Calculated properties

| Crystal | Symmetry | System | Functional | Remark | Result |
|---|---|---|---|---|---|
| hexagonal GaN | - | Ge(Ga)-P(N) complex, charge +1, Cs symmetry, local vibrational mode: the highest of 3, mainly a stretch of Ge-P, in a phonon gap | r2SCAN | - | KE(defect P)/KE(mode) 0.72; squared amplitude of the normalized mass-weighted eigenvector on a Ge atom 2.17 Å from the defect P 0.20; polar angle θ of the displacement relative to c (defect P) 67 ° |
| a rearranged form of bare monoclinic ZrO2(001), after adsorbing 11.2 HCl per nm² | - | 1.07 nm² cell | r2SCAN+rVV10 | a rebuilt layer, which a real surface needn't reach | valence-band maximum (VBM) of the upper half-slab on the absolute vacuum scale -8.28 eV; conduction band minimum of the slab's upper half relative to vacuum -4.67 eV |
| amorphous ternary oxide containing indium and zinc in a mole ratio of 5 to 1 | - | H atom (neighbours In at 1.86 Å (which has 4 O), In at 2.17 Å (4 O), In at 2.43 Å (4 O); nearest O at 2.88 and 3.04 Å) at an O vacancy holding one H (charge 0; as H on metal; the missing O was bonded to 3 In; nearest metals In at 2.1 Å, In at 2.1 Å, In at 2.2 Å, In at 3.1 Å and Zn at 3.5 Å) | HSE06 on r2SCAN geometries | not checked against measurements; a learned potential made the glass; the structure isn't a minimum in HSE06; it may ionize in a larger cell; this form is never the stable one in HSE06 | isotropic ¹H HFCC 34.9 MHz; ¹H HFCC (smallest-magnitude principal component) 31.0 MHz; ¹H hyperfine coupling tensor principal component (intermediate in magnitude) 31.6 MHz; largest-magnitude principal value of the ¹H hyperfine tensor 42.1 MHz |
| Al₂Cu | I4/mcm | pair of oxygen and sulfur interstitials, θ-phase supercell with 96 sites, d(O–S) = 4.91 Å, no host neighbors in common, O–Al CN = 4, S–Al CN = 4 | r2SCAN | leaves out electrons at density maxima between the atoms | O Bader charge -1.83 e; S Bader charge -1.82 e |
| ZnSe (F-43m) with P replacing 3.12% of the Se atoms (6.9×10²⁰ cm⁻³) | - | regularly spaced neutral dopants, constrained to the pristine r2SCAN cell, no SO coupling | HSE06 on r2SCAN geometries | this method missed its lab check | calculated host band gap change from the same number of free holes alone (jellium countercharge, no dopant atoms) -0.003 eV; shift of the absorption edge to higher energy in the dopant-free host with the same number of holes in jellium 0.280 eV; hole optical mass in the jellium-doped pure host at equal carrier density 0.668 m0; unscreened plasmon energy of the undoped host at matched hole density in a homogeneous neutralizing background 1.19 eV |
| amorphous InGaZnO_x (In/Ga/Zn molar ratio 2/3/1) | - | O atom (of a hydroxyl; neighbours Ga at 1.88 Å (which has 4 O), In at 2.15 Å (6 O); H at 0.988 Å; 0.99 Å from the defect) at interstitial H (charge +1; as a hydroxyl; nearest metals Ga at 2.4 Å, In at 2.5 Å, Ga at 2.5 Å, Ga at 2.8 Å and Ga at 3.0 Å) | HSE06 on r2SCAN geometries | such values missed their lab check; a learned potential made the glass; includes a lasting rearrangement of the glass; the sign means little, as η is near 1 | ¹⁷O QCC (C_Q) -5.25 MHz; asymmetry parameter of the nuclear quadrupole interaction 0.99 |
| Sn–O bond cleavage in Sn(OH)-OSnOH (a cluster model of SnO) by HF together with H₃O⁺ in aqueous solution | - | route starting with metal binding of the new group, in 1 M pre-associated etchant with 3 extra explicit solvent waters | ωB97M-V/SMD//B3LYP-D4 | this method missed its lab check; includes the metal's uptake of water; the metal may hold too few waters; forms with a further bridge, which can be much lower, were left out | ΔEel(separated reactants → reactant complex) -206.5 kJ/mol; ΔE‡_el (separated reactants → TS1, Sn-F bond formation) -194.5 kJ/mol; ΔE_elec (separated reactants → INT, bond intact, new metal-bound group other than H2O) -235.1 kJ/mol; electronic energy of the post-reactive complex measured from the reactants at infinite separation -214.2 kJ/mol |
| the reactant complex of the gas-phase insertion AlH(CH3)2 + GeH2 → AlH(GeH2CH3)(CH3) | - | singlet | r2SCAN-D4//ωB97X-D3(BJ) | not checked against measurements | enthalpy change from the free reactants at 298 K -186.5 kJ/mol |
| a free-standing (010) film of 6 cation layers cut from polar orthorhombic (Pca21) ZrO2 | - | polar axis c, 2×1 cell, bare, doped with 1 Sr for Zr and 1 O vacancy per 54 Å² cell, dopants in the second cation layer | PBEsol on r2SCAN+rVV10 geometries | not checked against measurements | E_sol vs. SrO (rock salt, consumed) and ZrO₂ (monoclinic, released) -0.030 eV per Sr; change in E_vac(dopant side) − E_vac(far side) due to doping -0.74 eV |
| surface reaction CH₃CH₂CH_ads → CH₃CH₂C_ads + H_ads on single-crystal Ir(100) | - | - | optB88-vdW//rev-vdW-DF2 | not checked against measurements | reaction energy for separately adsorbed reactants and products -0.70 eV |
| perovskite BaTiO₃ with 1 In and 1 Ta both substituting for Ti per 8 formula units | - | most favorable arrangement found, cell and ions relaxed, space group Cm (No. 8), referred to pseudo-cubic axes a ≤ b ≤ c | PBEsol | the same calculation in r2SCAN+rVV10 missed its lab check; the cell is polar, so this may be a frozen ferroelectric's response | wavenumber of the soft transverse optical phonon polarised along a 105 cm-1; b-axis soft-mode frequency 105 cm-1; soft-mode frequency along the c axis 158 cm-1; soft-mode fraction of the ionic dielectric constant along a 0.10; fraction of the b-axis ionic permittivity due to the soft mode 0.10; Δε_soft/ε_ion along c 0.28 |
| Al/Cu-terminated η2-CuAl(001) (axes b < c < a) with adsorbed cyclo[CH₂CHCHCHCHCHCHCH] | - | - | rev-vdW-DF2 | this method missed its lab check | formation energy (reference species: CH₄(g), H₂(g)) 7.98 eV |